First-principles data

r2SCAN+D4 run on N2S3Br (space group P-1) finished: energy of formation = 0.4 eV/atom
DFT-PBE run on SrSiF6 (space group R-3m) finished: energy of formation = -3.5 eV/atom
DFT-r2SCAN run on ScIn2Sn (space group P4/mmm), without spin polarization finished: energy of formation = -0.3 eV/atom
r2SCAN+rVV10 run on RbCrMo2O8 (space group P-3) finished: energy of formation = -2.3 eV/atom
r2SCAN+rVV10 run on RbNi4S4 (space group Cmmm) finished: energy of formation = -0.6 eV/atom
r2SCAN+rVV10 run on CrVO4-type InPO4 (space group Cmcm) finished: energy of formation = -2.3 eV/atom
DFT-r2SCAN run on Mn2WSi (space group Fm-3m) finished: energy of formation = -0.1 eV/atom
HSE06+D3 run on γ-Ag3SI finished: energy of formation = -0.2 eV/atom
DFT-HSE06 run on magnesite (MgCO3) (space group R-3c) finished: energy of formation = -2.1 eV/atom; vs lab value: formation enthalpy = -1096 kJ/mol (298 K)
DFT-HSE06 run on Fe3CrO6 (space group Pc) finished: energy of formation = -1.9 eV/atom
DFT-PBE run on Ti2MoAl (space group P4/mmm) finished: energy of formation = -0.3 eV/atom
r2SCAN+rVV10 run on KLi2EuTe4 (space group I4mm) finished: energy of formation = -1.2 eV/atom
DFT-r2SCAN run on RbPtBi (space group P213) finished: energy of formation = -0.4 eV/atom
DFT-r2SCAN run on CeNBr (space group P4/nmm) finished: energy of formation = -2.0 eV/atom
r2SCAN+U run on Na2W4O13 (space group I4/mmm) finished: energy of formation = -2.2 eV/atom; vs lab value: Na2W4O13 (P-1): formation enthalpy = -4157.6 kJ/mol, or -2.2679 eV/atom (298 K)
DFT-r2SCAN run on RbFeBr3 (space group I4/mmm) finished: energy of formation = -1.2 eV/atom